filled skutterudite YRu4P12
functional: DFT-LDA
remark: doubtful: it includes the strain energy of another functional's geometry
ΔH_f: -0.74 eV atom⁻¹

Ti2Ir2Co2ZnGa (space group P-4m2), Al-for-Zn substitution, 1 in 4
functional: GGA-PBEsol
DOS within ~0.4 eV of E_F: 0.467 states/eV per atom
spin polarization P close to the Fermi level: 43.02 %
total magnetic moment per cell: 5.055 μ_B
maximum spin magnetic moment on a single atom: 0.692 μ_B

ScRhZn4 (space group F-43m), neutral interstitial B atom, 24-atom cell, from the pure elements
functional: TM
remark: doubtful: it includes the strain energy of another functional's geometry
ΔE_f: 2.74 eV

PtZn3(100) slab (space group I4/mmm), 7.5 Å film
functional: r²SCAN
surface energy: 1.48 J/m2

YPtSn (space group P-62m)
functional: GGA-PBEsol
lowest optical phonon frequency at Γ (imaginary shown as negative): 79.82 cm-1

Li3CuCl4 (space group R3m), Br-for-Cl substitution (site 4 of 4), 1 in 16
functional: r2SCAN+rVV10
substitution energy E_sub: 0.47 eV

ScInGaN3 (space group Cc)
functional: HSE
calculated largest gap near E_F: 3.325 eV
calculated E_LUMO − E_HOMO: 3.325 eV

Hf3Pd4Bi2Sb2 (space group Fmm2), Ta-for-Hf substitution (site 2 of 2), 1 in 9
functional: HSE
substitution energy E_sub: 2.48 eV

ZrIrIn5 (space group P4/mmm)
functional: r2SCAN+SOC
DOS within ~0.4 eV of E_F: 0.404 states/eV per atom

Nb6Mn7(10-11) slab (space group R-3m), 8.2 Å film
functional: PET-OMat-S (machine-learned potential)
surface energy: 2.68 J/m2

La2Cr2CSi2 (space group I4/mmm), neutral vacant La site, 35-atom cell, from the pure elements
functional: r²SCAN
ΔE_f: 2.97 eV

BaAlGe (space group P6_3/mmc), Rb-for-Ba substitution (site 1 of 2), 1 in 16
functional: PET-OMat-S (machine-learned potential)
substitution energy E_sub: 1.32 eV